First-principles data

hybrid DFT (HSE06) gives Fe substituting for Cu in Cu2ZnSiS4 (Pmn21) (1 in 8) a calculated widest gap near the Fermi level of 1.720 eV, a calculated gap between filled and empty levels of 1.720 eV, a net spin moment of the cell of 3 μB and a largest spin moment on one atom of 2.692 μB. In the lab, undoped Cu2ZnSiS4 (wurtz-stannite, Pmn21) shows a band gap of 3.1 eV (indirect, E parallel to c, extrapolated to 0 K).

r²SCAN+D3(BJ) gives Sc_Zr in orthorhombic ZrGeSSe3 (#36) (1 in 6) a calculated widest gap near the Fermi level of 0.706 eV and a calculated gap between filled and empty levels of 0.000 eV.

vdW-DF3-opt2 gives monoclinic GaI2 (#12) a calculated widest gap near the Fermi level of 1.222 eV and a calculated gap between filled and empty levels of 1.222 eV.

GW (G0W0@r²SCAN) predicts that MgMoF5 (C2/c) (remark: not the ground state) has a calculated widest gap near the Fermi level of 5.256 eV and a calculated gap between filled and empty levels of 5.256 eV.

hybrid DFT (HSE06) gives a neutral O interstitial in In8P5Sb3 (Pm) (32-atom cell) a calculated widest gap near the Fermi level of 0.246 eV and a calculated gap between filled and empty levels of 0.246 eV.

DFT-PBEsol gives Fe_Ga (site 4 of 4) in monoclinic ordered In0.125Ga0.5Al0.375As (#6) (1 in 16) (remark: doubtful: the moment doesn't fit the electron count, so bands are partly filled on this k-mesh) a calculated widest gap near the Fermi level of 0.300 eV and a calculated gap between filled and empty levels of 0.000 eV.

GW (G0W0@r²SCAN) predicts that orthorhombic ordered CsCl0.25I0.75 (#65) has a calculated widest gap near the Fermi level of 6.066 eV and a calculated gap between filled and empty levels of 6.066 eV.

DFT-PBEsol gives Hg_Zn in tetragonal Cs3ZnH5 (#140) (1 in 4) a calculated widest gap near the Fermi level of 2.463 eV and a calculated gap between filled and empty levels of 2.463 eV.